DFT results

| compound | symmetry | method | average volume per atom [Å^3/atom] |
|---|---|---|---|
| ZnLuGaSeTe3 | P1 | HSE06 | 33 |
| high-temperature BaGeO3 | - | r2SCAN | 17 |
| tetragonal Ti3InAl2 | P4/mmm | PET-MAD-S 1.6 (machine-learned potential) | 17 |
| monoclinic Ca2Pd2Ge | C2/c | r2SCAN | 21 |
| orthorhombic La5Sn2Ge | Pbam | r2SCAN | 33 |
| tetragonal Fe5Pt2Pd2Ni | P4mm | EAM (force field) | 13 |
| rhombohedral TiGaO3 | R3c | PBEsol | 10 |
| hexagonal BaCdOS | P63mc | PBEsol | 23 |